According to PW91, cubic OsHf(110) surface (Pm3̄m) (4.6 Å thin film) (remark: doubtful) has a density of states within about 0.2 eV of the Fermi level of 0.602 states/eV per atom.
At the vdW-DF-cx level, a sheet of VSe2 (P-3m1) (2 layers) (remark: not the ground state) shows a density of states within about 0.2 eV of the Fermi level of 0.625 states/eV per atom, a spin polarisation near the Fermi level of -7.36 % and a largest spin moment on one atom of 0.540 μB.
According to PBE, rhombohedral TaVC₂(101̄0) surface (R3̄m) (5.3 Å thin film) has a density of states within about 0.2 eV of the Fermi level of 0.490 states/eV per atom.
At the PBEsol level, fcc cobalt metal(001) surface (19.0 Å thin film) shows a density of states within about 0.2 eV of the Fermi level of 1.148 states/eV per atom, a spin polarisation near the Fermi level of -74.16 % and a largest spin moment on one atom of 1.845 μB.
According to PBE, tetragonal AgPtMg₂(110) surface (P4/mmm) (4.4 Å thin film) (remark: doubtful) has a density of states within about 0.2 eV of the Fermi level of 0.407 states/eV per atom.
At the revPBE level, anti-rutile dititanium nitride(001) surface (6.0 Å thin film) shows a density of states within about 0.2 eV of the Fermi level of 0.987 states/eV per atom.
At the PBEsol level, hexagonal Ru₃Re (P6₃/mmc) shows a density of states within about 0.2 eV of the Fermi level of 0.720 states/eV per atom.
According to LDA, the (112̄0) surface plane of hexagonal manganese bismuthide (MnBi) (P6₃/mmc) (8.3 Å thin film) (remark: doubtful) has a density of states within about 0.2 eV of the Fermi level of 0.658 states/eV per atom.